{"formula": "YWN2", "sg": "Pnma", "xc": "Boltzmann equation in r2SCAN", "remark": "without scattering by electrons; metallic, and in good metals electrons carry most of the heat; the lattice part leaves out scattering by electrons, so may be too high", "ratio of κL in the most conductive direction to that in the least conductive at 300 K (Boltzmann transport, r²SCAN)": 2.04, "smallest eigenvalue of the κL tensor at 300 K (r2SCAN-BTE) [W/(m K)]": 16.99, "average lattice thermal conductivity at 300 K (r2SCAN) [W/(m K)]": 23.12}
{"formula": "In2CuAsS2", "sg": "I-4m2", "xc": "Boltzmann equation in r2SCAN+rVV10", "remark": "without scattering by electrons", "ratio of κL in the most conductive direction to that in the least conductive at 300 K (Boltzmann transport, r²SCAN)": 1.59, "smallest eigenvalue of the κL tensor at 300 K (r2SCAN-BTE) [W/(m K)]": 4.61, "average lattice thermal conductivity at 300 K (r2SCAN+rVV10) [W/(m K)]": 6.4}
{"formula": "magnesium scandium chromium sulfide Mg2ScCr3S8", "sg": "R-3m", "xc": "Boltzmann equation in r2SCAN", "remark": "without scattering by spins", "ratio of κL in the most conductive direction to that in the least conductive at 300 K (Boltzmann transport, r²SCAN)": 1.02, "smallest eigenvalue of the κL tensor at 300 K (r2SCAN-BTE) [W/(m K)]": 15.15, "average lattice thermal conductivity at 300 K (r2SCAN) [W/(m K)]": 15.23}
{"formula": "europium bromide EuBr2", "sg": "Pnnm", "xc": "Boltzmann equation in r2SCAN", "remark": "without scattering by spins", "ratio of κL in the most conductive direction to that in the least conductive at 300 K (Boltzmann transport, r²SCAN)": 1.30, "smallest eigenvalue of the κL tensor at 300 K (r2SCAN-BTE) [W/(m K)]": 0.55, "average lattice thermal conductivity at 300 K (r2SCAN) [W/(m K)]": 0.645}